Simulation summary

Q: What does transition-state theory on optB88-vdW//r2SCAN+rVV10 give for the reaction Mo(MeCp)(CO)2(NO) → O* + C8H7MoNO2* (Mo(MeCp)(CO)2(NO) = dicarbonyl(methylcyclopentadienyl)(nitrosyl)molybdenum) at a full inhibitor layer of acetic acid (bound by AcOH → C2H3O2* + ½ H2; 5.6 per nm²), less one molecule per cell, on pristine TiN(100) (1.78 nm² cell, gas at 10 Pa) (remark: not checked against measurements; with estimated vibrations)?
A: The log10 of the reaction probability per collision (250 °C) is -0.1.

Q: What does transition-state theory on optB88-vdW//r2SCAN+rVV10 give for the reaction MoCl5 → MoCl4* + Cl* at a full inhibitor layer of trimethoxy(phenyl)silane (bound by SiPh(OMe)3 → SiC9H13O3* + ½ H2; 1.3 per nm²), less one molecule per cell, on bare molybdenum(110) (1.54 nm² cell, gas at 10 Pa) (remark: not checked against measurements; an upper limit; with estimated vibrations)?
A: The log10 of the reaction probability per collision (400 °C) is 0.0.